DFT results

With r2SCAN+rVV10, we obtain for the etch step (*Ge)GeCl3 → *GeCl + GeCl2(g) (GeCl2 leaving; once the site has reacted with 2 HCl) on H/Ge(111) at a coverage of one H on every top-layer Ge atom (1.25 nm² slab model) (remark: its k-points omit Γ, so the gap may be too wide; may include the relief of strain in an etched pit) a vacuum-referenced energy of the slab's highest occupied state after reaction and desorption of any volatile product of -4.96 eV and a lowest unoccupied energy level of the slab relative to vacuum after the reaction step and removal of any gaseous product of -3.44 eV.
Calculations on the etch step (*O)2Si(OH)2 + H2O(g) + H2O(g) → (*O)Si(OH)3 + *OH + H2O(g) (H2O breaking the Si-O back bond, with a second H2O as the proton's relay; once the site has reacted with 1 H2O) on α-cristobalite SiO2(101) surface with 4.9 NH2 groups per nm² (1.63 nm² slab model) with r2SCAN+rVV10 (remark: the surface is metastable, as it has a lower form) yield a vacuum-referenced energy of the slab's highest occupied state after reaction and desorption of any volatile product of -6.02 eV, a lowest unoccupied energy level of the slab relative to vacuum after the reaction step and removal of any gaseous product of -0.93 eV and a shift in the out-of-plane dipole per cell relative to the pre-step surface (positive toward vacuum, after reaction and loss of any volatile product) of -0.04 e Å.
Calculations on the etch step PF3(g) → F (on 1 Al) + PF2 (on 1 O) (PF3 breaking its P-F bond) on bare amorphous Al2O3 (1.11 nm² cell) with r2SCAN+rVV10 (remark: one patch of a glass that a learned potential made) yield a highest occupied orbital energy of the initial slab on the absolute vacuum scale of -7.20 eV, a LUMO level of the slab before the etch step (E_vac = 0) of -2.90 eV and a change Δp in the outward component of the cell's electric dipole moment from the starting surface to the activated complex of -0.23 e Å.
Calculations on the etch step Cl2(g) → Cl (on a further Si) + Cl (on a further Si), with the surface's Si-Si and Si-Si parted, and Si-F formed (the first reaction of Cl2 near the Si-Si back bond of (*Si)SiF3; once the site has reacted with 2 F2) on F/Si(111) at a coverage of one F on every top-layer Si atom (1.15 nm² slab model) with r2SCAN+rVV10 (remark: an adsorbed atom starts beneath the surface; its k-points omit Γ, so the gap may be too wide) yield a highest occupied orbital energy of the initial slab on the absolute vacuum scale of -7.06 eV and a LUMO level of the slab before the etch step (E_vac = 0) of -5.55 eV.